DFT results

Crystal  Space group  Theory  Electrical resistivity at 300 K [μΩ cm]
ZrVN2  P-6, No. 174  GGA-PBEsol  83.8
BaLa2Se3  P-3m1, No. 164  r²SCAN  42.2
HfNb3CN3  P3m1, No. 156  r²SCAN  51.4